Simulation summary

Task: estimate the HSE06 result for ordered Ga0.4Al0.6P0.8As0.2 (Imm2, orthorhombic) (biaxially strained by +2.4% in the (010) plane).
Answer: computed bandgap energy 2.05 eV

Q: What does HSEsol+SOC give for SrPt3Si2 (P6/mmm, hexagonal) (cell parameters taken from SrPt3Ga2)?
A: The computed bandgap energy is 0.00 eV.

Task: estimate the PBEsol+SOC result for Mg4BeSe2Te3 (Imm2, orthorhombic).
Answer: computed bandgap energy 1.63 eV

Q: What does PBEsol give for MoAl (P63/mmc, hexagonal) (cell parameters taken from TaAl)?
A: The computed bandgap energy is 0.00 eV.

Q: What does SCAN+rVV10 give for ordered KC2N2I0.5Br0.5 (C2/m, monoclinic)?
A: The computed bandgap energy is 4.76 eV.

Task: estimate the HSE06 result for GaAl2As3 (I-4m2, tetragonal).
Answer: computed bandgap energy 2.10 eV

Q: What does RS-DDH give for Zn4InGaO7 (P63/mmc) (+2% uniaxial strain along [1-100])?
A: The computed bandgap energy is 3.36 eV.
Measurements on Zn4InGaO7 (amorphous) find an optical gap of 2.85 eV (298 K, nominal target composition, film Zn content differs, Tauc plot).

Task: estimate the r2SCAN result for ordered Rb1.25Li0.75O (P-43m, cubic).
Answer: computed bandgap energy 1.98 eV

Task: estimate the HSE06 result for AuIn (P4/nmm, tetragonal).
Answer: computed bandgap energy 0.00 eV
In experiments on AuIn (phase not stated), the band gap is 0 eV (a metal, no gap).

Q: What does HSE06 give for Pd3O4 (Cmmm, orthorhombic)?
A: The computed bandgap energy is 0.00 eV.

Task: estimate the rVV10 result for ordered PdTeI0.5Br1.5 (Pm, monoclinic) (remark: doubtful: the gap is so narrow that the bands may be crossed or inverted).
Answer: computed bandgap energy 0.03 eV

Q: What does HSE06 give for Mo2RhC (P63/mmc, hexagonal)?
A: The computed bandgap energy is 0.00 eV.

Task: estimate the HSE06 result for TaNbGe (Fmmm, orthorhombic) (uniaxially strained by -2% along [001]).
Answer: computed bandgap energy 0.00 eV

Task: estimate the DD-r2SCANH result for ordered Sc0.5Al0.25Ga0.25N (C2/m, monoclinic).
Answer: computed bandgap energy 2.47 eV

Task: estimate the HSE06 result for SrWO4 (strontium tungsten oxide) (I41/a, tetragonal) (cell parameters taken from BaWO4).
Answer: computed bandgap energy 6.10 eV

Task: estimate the HLE16 result for CuC2NH2Br (P-1, triclinic) (biaxially strained by +2.4% in the (010) plane).
Answer: computed bandgap energy 1.31 eV